Computed values

GAM predicts that Cr6S (space group P-31m) has a volume of 12 Å³ per atom.